Simulation summary

Crystal; Space group; System; Functional; Remark; Result; experimental value
Ruddlesden-Popper Sr2ZrO4; I4/mmm; -; LDA; -; hole mass (harmonic mean over directions) 1.436 m_e; -
Ba2CsBr5; #140; -; PBE; doubtful; hole mass (harmonic mean over directions) 2.710 m_e; -
1T-HfSe2; #164; ε_biax = +0.5% in the (0001) plane; PBE+D3(BJ); doubtful: the gap is so narrow that the bands may be inverted; hole mass (harmonic mean over directions) 0.379 m_e; -
rhombohedral BaTiO3; R3m; -; PBEsol; doubtful; hole mass (harmonic mean over directions) 1.616 m_e; -
NbAlO4; #115; -; PBEsol; doubtful; hole mass (harmonic mean over directions) 1.022 m_e; -
rock-salt MgS; #225; +5.4% shear, axes [001] and [110]; optB88-vdW; -; "hole mass (harmonic mean over directions) 0.511 m_e; energy relative to the unstrained cell 9.136 meV/atom; shear stress 3.073 GPa"; -
TiGeSi2O8; #71; -; r²SCAN; -; hole mass (harmonic mean over directions) 1.468 m_e; -
WMoS4; #187; ε_biax = +1.6% in the (0001) plane; GLLB-SC; -; hole mass (harmonic mean over directions) 0.665 m_e; -
chalcopyrite MgSiAs2; #122; -; PBEsol; -; "hole mass (harmonic mean over directions) 0.217 m_e; shear modulus (Hill average) 27.03 GPa; Young's modulus (Hill average) 70.87 GPa; elastic constant C11 99.45 GPa; elastic constant C12 45.90 GPa"; -
NiScP; #216; -; PBEsol; -; hole mass (harmonic mean over directions) 0.330 m_e; -
Ca3Mg3N4; P2/m; -; r²SCAN; doubtful; hole mass (harmonic mean over directions) 1.778 m_e; -
Ba2AlTaO6; P4/mmm; -; TPSS; doubtful; hole mass (harmonic mean over directions) 1.401 m_e; -
In2Sc5AlN8; P3m1; on the lattice of In2Ga5AlN8; PW91; -; hole mass (harmonic mean over directions) 0.820 m_e; -
SnF2Br2; #65; ε_biax = +2.4% in the (010) plane; optB86b-vdW; doubtful; hole mass (harmonic mean over directions) 4.343 m_e; -
InScGaAlO6; R3; +1.5% uniaxial strain along [0001]; rSCAN; doubtful; hole mass (harmonic mean over directions) 2.774 m_e; -
SnTi2Pb3O9; #6; -; LAK; doubtful; hole mass (harmonic mean over directions) 0.721 m_e; -
ZnMg2O3; #12; -3% equibiaxial strain in (010), other strain components zero; PBE; -; "hole mass (harmonic mean over directions) 1.329 m_e; energy relative to the unstrained cell 23.40 meV/atom; mean in-plane stress, positive in tension -13.29 GPa"; -
wurtzite ZnO; P63mc; -; PW91; -; hole mass (harmonic mean over directions) 0.483 m_e; hole mass 0.59 m_e (wurtzite, single value)
MgWO4; I41/amd; -; PBE; -; hole mass (harmonic mean over directions) 3.220 m_e; -
BiPS4; #63; -; LAK; -; hole mass (harmonic mean over directions) 1.291 m_e; -
Lu4Ti3O12; R-3; -; r²SCAN; -; hole mass (harmonic mean over directions) 0.966 m_e; -
perovskite ZnNaF3; -; ε_biax = -1.5% in the (001) plane; PBEsol; doubtful; hole mass (harmonic mean over directions) 1.605 m_e; -
ZrHf2GeO8; #21; -; LAK; doubtful; hole mass (harmonic mean over directions) 4.162 m_e; -
In2BAlN4; #82; -; PBEsol; -; hole mass (harmonic mean over directions) 1.065 m_e; -